[HSE06] Ca4 N1 Sn2, thin (001)-oriented layer, approximately 7 Å thick, indexed in the ordered unit cell, with Mg on the outermost Ca sites: calculated electronic band gap = 0.0 eV
[HSE06] Ag1 Al1 Cu2 in P4mm, (110)-oriented surface, slab thickness = 4.3 Å: calculated electronic band gap = 0.0 eV